Calculated properties

When Rb2LiZrOF5 (I4mm, #107) is calculated with PBEsol, the C33 is 44.01 GPa, the C44 is 24.85 GPa, the Poisson's ratio (Voigt–Reuss–Hill average) is 0.302, the polycrystalline P-wave velocity is 3.839 km/s, the polycrystalline transverse sound velocity is 2.046 km/s and the ΘD (elastic) is 274.6 K.

We ran PBEsol on Y2ZnGe3 (P-6m2) and found that its orientationally averaged ρλ figure of merit is 24.13 10⁻¹⁶ Ω m², its ab-plane ρ × λ is 20.11 10⁻¹⁶ Ω m², its ρ0λ along c is 40.15 10⁻¹⁶ Ω m², its Poisson's ratio (Voigt–Reuss–Hill average) is 0.252, its polycrystalline P-wave velocity is 4.776 km/s and its polycrystalline transverse sound velocity is 2.748 km/s.

We ran PET-MAD-S 1.6 (machine-learned potential) on Ti2PtPdGa2 intermetallic (P-6m2, #187) (at a pressure of 16 GPa) (remark: without LO-TO splitting) and found that its highest-frequency Γ mode without LO–TO splitting is 338 1/cm.

We ran HSE06 on SrCaTi2SnO8 (Cm) and found that its average distance from Ca to its 6 nearest neighbors is 2.403 Å and its average distance from Sr to its 6 nearest neighbors is 2.473 Å.

We ran LDA (VWN) on VAu4 (I4/mmm) (+1.5% biaxial strain in the (001) plane) and found that its density of states within about 0.2 eV of the Fermi energy is 0.661 states/eV per atom.

We ran PBEsol on Al7P2N3Sb2 (R3m, #160) and found that its atomic volume is 16.4 Å3/atom.

We ran HSE06 on Zr4C3O (Pm-3m, #221) and found that its density of states within about 0.4 eV of the Fermi energy is 0.211 states/eV per atom, its Hill shear modulus is 185.1 GPa, its Young's modulus (Voigt–Reuss–Hill average) is 442.6 GPa, its maximum zone-centre phonon frequency ω_max of the modelled cell is 551.1 1/cm, its Poisson's ratio (Voigt–Reuss–Hill average) is 0.195 and its polycrystalline P-wave velocity is 8.434 km/s.

When TiZr2S3Se3 (P3m1) is calculated with vdW-DF3-opt2, the E_form is -1.47 eV per atom.